Simulation summary

At the LDA level, Sn₂Si₄C₅Ge (#25) (at 15 GPa) shows a near-Fermi-level density of states (DOS, window half-width ≈ 0.4 eV) of 0.089 states/eV per atom. At the r²SCAN+rVV10 level, WVSTe₃ (#156) shows a near-Fermi-level density of states (DOS, window half-width ≈ 0.4 eV) of 0.226 states/eV per atom, a spin polarisation near the Fermi level of 11.74 % and a maximum site-projected spin moment of 1.157 μB. According to r2SCAN, Ir₅NiSe₈ (#216) has a near-Fermi-level density of states (DOS, window half-width ≈ 0.4 eV) of 0.521 states/eV per atom. At the PBEsol level, Mn2Cu9Sb (P4/mmm) (at 3 GPa) shows a near-Fermi-level density of states (DOS, window half-width ≈ 0.4 eV) of 0.537 states/eV per atom, a spin polarisation near the Fermi level of -45.25 % and a maximum site-projected spin moment of 3.611 μB. At the r²SCAN+D3(BJ)-ATM level, BaSrZrTaO₆ (#131) shows a near-Fermi-level density of states (DOS, window half-width ≈ 0.4 eV) of 0.194 states/eV per atom and a total-energy difference E − E(ordered F-43m) of -2.487 meV/atom. At the BEEF-vdW level, diindium selenide (#58) (at 4 GPa) shows a near-Fermi-level density of states (DOS, window half-width ≈ 0.4 eV) of 0.293 states/eV per atom. At the r2SCAN level, thiospinel CuRh₂S₄ shows a near-Fermi-level density of states (DOS, window half-width ≈ 0.4 eV) of 0.506 states/eV per atom. At the v2-sregTM level, RuFeCoGa (P42/mmc) shows a near-Fermi-level density of states (DOS, window half-width ≈ 0.4 eV) of 0.628 states/eV per atom, a spin polarisation near the Fermi level of 14.25 % and a maximum site-projected spin moment of 2.775 μB. According to r2SCAN, Sc₃Ag₃VTe₈ (#166) has a near-Fermi-level density of states (DOS, window half-width ≈ 0.4 eV) of 0.334 states/eV per atom, a spin polarisation near the Fermi level of 38.99 % and a maximum site-projected spin moment of 1.871 μB. At the HISS level, Ti₄Ru₂NiAl₉ (#99) (under uniaxial strain of +2% in the [001] direction) shows a near-Fermi-level density of states (DOS, window half-width ≈ 0.4 eV) of 0.450 states/eV per atom, an E_strained − E_unstrained of 2.376 meV/atom and an applied uniaxial stress (σ > 0 for tension) of 2.650 GPa. At the SOGGA level, PdAgCuO₄ (#74) (under biaxial strain of +1% in the (001) plane) shows a near-Fermi-level density of states (DOS, window half-width ≈ 0.4 eV) of 0.497 states/eV per atom. According to r²SCAN+SOC, ordered Si₁.₅Sn₀.₅C (#156) (at 12 GPa) has a near-Fermi-level density of states (DOS, window half-width ≈ 0.4 eV) of 0.131 states/eV per atom. At the AM05 level, Fe₆C₃N₂ (#166) (at 6 GPa) shows a near-Fermi-level density of states (DOS, window half-width ≈ 0.4 eV) of 0.820 states/eV per atom. At the BEEF-vdW level, molybdenum monocarbide (#194) shows a near-Fermi-level density of states (DOS, window half-width ≈ 0.4 eV) of 0.382 states/eV per atom. According to r2SCAN, V4CoNi3Si4 (Pmm2) has a near-Fermi-level density of states (DOS, window half-width ≈ 0.4 eV) of 0.571 states/eV per atom. According to r2SCAN, AcRuCoO6 (P312) has a near-Fermi-level density of states (DOS, window half-width ≈ 0.4 eV) of 0.322 states/eV per atom, a spin polarisation near the Fermi level of 92.23 % and a maximum site-projected spin moment of 1.666 μB. At the MS2 level, TaSn₃S₈ (#164) shows a near-Fermi-level density of states (DOS, window half-width ≈ 0.4 eV) of 0.166 states/eV per atom. According to HSE06, V3Mo13 (Amm2) has a near-Fermi-level density of states (DOS, window half-width ≈ 0.4 eV) of 0.436 states/eV per atom. At the GFN1-xTB (tight binding) level, Ag3CuBr8 (R-3m) shows a near-Fermi-level density of states (DOS, window half-width ≈ 0.4 eV) of 0.771 states/eV per atom. At the PBEsol level, NbV₂O₆ (#136) shows a near-Fermi-level density of states (DOS, window half-width ≈ 0.4 eV) of 0.507 states/eV per atom, a spin polarisation near the Fermi level of 86.02 % and a maximum site-projected spin moment of 1.344 μB. Measurements on NbIr (L1_0, P4/mmm) find a Young's modulus of 268 GPa. According to PBEsol, NbIr (#62) has a near-Fermi-level density of states (DOS, window half-width ≈ 0.4 eV) of 0.747 states/eV per atom, a modulus of rigidity (Hill average) of 52.77 GPa, a Young's modulus (Voigt–Reuss–Hill average) of 148.6 GPa, an isotropic Poisson ratio (VRH) of 0.408, a longitudinal sound velocity vl (polycrystalline) of 4.756 km/s and a vt (polycrystal) of 1.876 km/s. At the HSE06 level, NiSi₂P₃ (#8) (chemically ordered, Imm2) shows a near-Fermi-level density of states (DOS, window half-width ≈ 0.4 eV) of 0.153 states/eV per atom. According to r2SCAN, AgCu₃Se₂ (#12) has a near-Fermi-level density of states (DOS, window half-width ≈ 0.4 eV) of 0.112 states/eV per atom. At the vdW-DF2 level, Zr8Co3Cu (C222) (+1% biaxial strain in the (010) plane, other dimensions held) shows a near-Fermi-level density of states (DOS, window half-width ≈ 0.4 eV) of 1.391 states/eV per atom, an E_strained − E_unstrained of 2.606 meV/atom and an avg. in-plane stress (+ = tension) of 2.076 GPa. At the LAK level, VFe5S8 (Pm) (at 20 GPa) shows a near-Fermi-level density of states (DOS, window half-width ≈ 0.4 eV) of 0.443 states/eV per atom. At the vdW-DF level, Ca4PtAg (C2/c) (+0.8% biaxial strain in the (001) plane) shows a near-Fermi-level density of states (DOS, window half-width ≈ 0.4 eV) of 0.638 states/eV per atom. At the TASK level, Ta4IrAg3Al4 (Amm2) (at 10 GPa) shows a near-Fermi-level density of states (DOS, window half-width ≈ 0.4 eV) of 0.447 states/eV per atom. At the vdW-DF-cx level, Mo₃InO₉ (#183) shows a near-Fermi-level density of states (DOS, window half-width ≈ 0.4 eV) of 0.330 states/eV per atom, a spin polarisation near the Fermi level of 6.99 % and a maximum site-projected spin moment of 0.105 μB. According to vdW-DF2, FeCo₄Pt₆Cu (#25) has a near-Fermi-level density of states (DOS, window half-width ≈ 0.4 eV) of 1.119 states/eV per atom, a spin polarisation near the Fermi level of -41.90 % and a maximum site-projected spin moment of 2.737 μB. At the PBEsol level, Y₇Ni₂TeSe (#44) (under uniaxial strain of +1% in the [001] direction) (remark: doubtful: the average over energy may be far from the value at the Fermi level itself, and can even change the other way) shows a near-Fermi-level density of states (DOS, window half-width ≈ 0.4 eV) of 0.915 states/eV per atom. At the PBEsol level, Mn₃Co₄Ni₅ (#25) shows a near-Fermi-level density of states (DOS, window half-width ≈ 0.4 eV) of 1.398 states/eV per atom, a spin polarisation near the Fermi level of 27.91 % and a maximum site-projected spin moment of 2.592 μB. According to r2SCAN, CoRh₆Au (#123) (remark: not the ground state) has a near-Fermi-level density of states (DOS, window half-width ≈ 0.4 eV) of 1.334 states/eV per atom and a maximum site-projected spin moment of 2.256 μB.